Calculated properties

Cs2KRbS6 (space group Cm), (010) surface, 11.4 Å film; GGA-PBEsol; nearest-neighbor distance averaged over all atoms 2.542 Å; height difference between the highest and lowest nuclei in the film 10.78 Å; shortest interatomic contact 2.057 Å
ZrTaC2 (space group R-3m), (11-20) surface, 9.6 Å film; GGA-PBEsol; nearest-neighbor distance averaged over all atoms 2.170 Å; height difference between the highest and lowest nuclei in the film 7.944 Å; shortest interatomic contact 2.066 Å
CdCl2 (space group R-3m), sheet, 4 layers; PBE+D3(BJ); nearest-neighbor distance averaged over all atoms 2.649 Å; thickness t measured between outermost atomic centres 20.53 Å; avg. interlayer spacing 5.874 Å
WMoSi4 (space group C2/m), (100) surface, 15.6 Å film; DFT-LDA; nearest-neighbor distance averaged over all atoms 2.549 Å; height difference between the highest and lowest nuclei in the film 14.10 Å; shortest interatomic contact 2.496 Å
Ta$_{2}$C (ditantalum carbide) (space group Pbcn), (001) facet, slab thickness = 10.7 Å; GGA-PBEsol; nearest-neighbor distance averaged over all atoms 2.125 Å; height difference between the highest and lowest nuclei in the film 9.267 Å; shortest interatomic contact 2.072 Å
Ca$_{2}$CuO$_{2}$Cl$_{2}$ (CCOC) (space group I4/mmm), (100) facet, slab thickness = 9.5 Å; DFT-LDA; nearest-neighbor distance averaged over all atoms 2.250 Å; height difference between the highest and lowest nuclei in the film 7.735 Å; shortest interatomic contact 1.882 Å
MoN (molybdenum mononitride) (space group P6$_{3}$/mmc), (10-10) facet, slab thickness = 7.4 Å; GGA-PBEsol; nearest-neighbor distance averaged over all atoms 2.105 Å; height difference between the highest and lowest nuclei in the film 6.254 Å; shortest interatomic contact 2.085 Å
Hf3ZrSe8 (space group C2/m), sheet, 2 layers; r²SCAN+D3(BJ); nearest-neighbor distance averaged over all atoms 2.666 Å; thickness t measured between outermost atomic centres 9.332 Å; avg. interlayer spacing 6.215 Å
Ti$_{3}$Te$_{4}$ (space group C2/m), (001) facet, slab thickness = 12.4 Å; GGA-PBE; nearest-neighbor distance averaged over all atoms 2.675 Å; height difference between the highest and lowest nuclei in the film 11.40 Å; shortest interatomic contact 2.572 Å
CaMg$_{2}$ (space group P6$_{3}$/mmc), (10-10) facet, slab thickness = 5.4 Å; GGA-PBEsol; nearest-neighbor distance averaged over all atoms 3.171 Å; height difference between the highest and lowest nuclei in the film 3.781 Å; shortest interatomic contact 2.993 Å
ordered W$_{0.5}$Mo$_{0.5}$Te$_{2}$ (space group C2/m), two-dimensional crystal, 2L; rev-vdW-DF2; nearest-neighbor distance averaged over all atoms 2.731 Å; thickness t measured between outermost atomic centres 10.67 Å; avg. interlayer spacing 7.034 Å
SnSSe (space group Cm), sheet, 1 layer; PBE+D3(BJ); nearest-neighbor distance averaged over all atoms 2.632 Å; thickness t measured between outermost atomic centres 3.286 Å; cell length a 3.749 Å; lattice constant b 19.42 Å
body-centered tetragonal indium metal, (001) facet, slab thickness = 14.0 Å; GGA-PBEsol; nearest-neighbor distance averaged over all atoms 3.210 Å; height difference between the highest and lowest nuclei in the film 12.21 Å; shortest interatomic contact 3.178 Å
ordered Pb$_{3}$Sn$_{0.5}$Ge$_{0.5}$I$_{8}$, two-dimensional crystal; GGA-PBEsol; nearest-neighbor distance averaged over all atoms 3.142 Å; thickness t measured between outermost atomic centres 3.768 Å; cell length a 8.967 Å; lattice constant b 31.10 Å; average distance from Sn to its 6 nearest neighbors 3.172 Å; average distance from Ge to its 6 nearest neighbors 3.006 Å
MgZnO2, (110) film, about 8 Å thick ({100} on the underlying cubic axes), with Be for the outermost Zn; GGA-PBEsol; nearest-neighbor distance averaged over all atoms 1.938 Å; thickness t measured between outermost atomic centres 6.302 Å; minimum distance d$_{min}$ from a substitution site to any atom in the rest of the slab 1.623 Å
wurtzite InN (space group P63mc), (11-20) surface, 3.5 Å film; GGA-PBEsol; nearest-neighbor distance averaged over all atoms 2.051 Å; height difference between the highest and lowest nuclei in the film 1.841 Å; shortest interatomic contact 2.051 Å
ZnSiN$_{2}$ (zinc silicon nitride) (space group P3m1), (11-20) facet, slab thickness = 6.1 Å; GGA-PBE; nearest-neighbor distance averaged over all atoms 1.763 Å; height difference between the highest and lowest nuclei in the film 5.187 Å; shortest interatomic contact 1.643 Å
FeB-type LaSi (space group Pnma), (001) surface, 11.9 Å film; DFT-LDA; nearest-neighbor distance averaged over all atoms 2.737 Å; height difference between the highest and lowest nuclei in the film 10.16 Å; shortest interatomic contact 2.445 Å
ferroelectric LiNbO3 (space group R3c), (11-20) surface, 10.4 Å film; GGA-PBE; nearest-neighbor distance averaged over all atoms 1.884 Å; height difference between the highest and lowest nuclei in the film 9.796 Å; shortest interatomic contact 1.777 Å
MnFe (space group P4/mmm), (110) facet, slab thickness = 10.3 Å; GGA-PBEsol (remark: doubtful); nearest-neighbor distance averaged over all atoms 2.350 Å; height difference between the highest and lowest nuclei in the film 8.464 Å; shortest interatomic contact 2.319 Å
CrMnTe$_{2}$ (space group R3m), (11-20) facet, slab thickness = 4.4 Å; GGA-PBE; nearest-neighbor distance averaged over all atoms 2.706 Å; height difference between the highest and lowest nuclei in the film 2.280 Å; shortest interatomic contact 2.689 Å
ordered GeTe$_{0.75}$Se$_{0.25}$, two-dimensional crystal; GGA-PBE; nearest-neighbor distance averaged over all atoms 2.657 Å; thickness t measured between outermost atomic centres 3.082 Å; cell length a 8.363 Å; lattice constant b 8.708 Å; average distance from Se to its 3 nearest neighbors 2.607 Å; average distance from Te to its 3 nearest neighbors 2.835 Å
PtCuSn2 (space group Pnnm), (010) surface, 7.1 Å film; GGA-PBE; nearest-neighbor distance averaged over all atoms 2.650 Å; height difference between the highest and lowest nuclei in the film 5.492 Å; shortest interatomic contact 2.627 Å
GeSiN2O (space group P21), (001) surface, 9.6 Å film; GGA-PBEsol; nearest-neighbor distance averaged over all atoms 1.701 Å; height difference between the highest and lowest nuclei in the film 7.949 Å; shortest interatomic contact 1.663 Å
WCoSi (space group Pnma), (100) facet, slab thickness = 12.0 Å; GGA-PBEsol; nearest-neighbor distance averaged over all atoms 2.333 Å; height difference between the highest and lowest nuclei in the film 11.71 Å; shortest interatomic contact 2.208 Å
WMo (space group Imma), (001) surface, 4.4 Å film; GGA-PBEsol; nearest-neighbor distance averaged over all atoms 2.561 Å; height difference between the highest and lowest nuclei in the film 2.111 Å; shortest interatomic contact 2.561 Å
orthorhombic nickel monosilicide (space group Pnma), (100) facet, slab thickness = 7.7 Å; GGA-PBEsol; nearest-neighbor distance averaged over all atoms 2.262 Å; height difference between the highest and lowest nuclei in the film 6.753 Å; shortest interatomic contact 2.227 Å
corundum-type titanium sesquioxide, (0001) facet, slab thickness = 9.3 Å; GGA-PBEsol; nearest-neighbor distance averaged over all atoms 1.930 Å; height difference between the highest and lowest nuclei in the film 7.925 Å; shortest interatomic contact 1.823 Å
PtTe (space group R-3m), (10-11) surface, 10.1 Å film; GGA-PBEsol; nearest-neighbor distance averaged over all atoms 2.569 Å; height difference between the highest and lowest nuclei in the film 10.59 Å; shortest interatomic contact 2.558 Å
Cu2Zn (space group Cmcm), (001) surface, 7.4 Å film; GGA-PBEsol; nearest-neighbor distance averaged over all atoms 2.518 Å; height difference between the highest and lowest nuclei in the film 5.551 Å; shortest interatomic contact 2.510 Å
Na3LiAgCl3Br2 (space group Imm2), (100) surface, 6.0 Å film; GGA-PBEsol; nearest-neighbor distance averaged over all atoms 2.662 Å; height difference between the highest and lowest nuclei in the film 4.226 Å; shortest interatomic contact 2.406 Å
ordered GaSe$_{0.5}$S$_{0.5}$ (space group P-3m1), two-dimensional crystal, layer number N = 1; PBE+D3(BJ); nearest-neighbor distance averaged over all atoms 2.410 Å; thickness t measured between outermost atomic centres 4.725 Å; cell length a 3.680 Å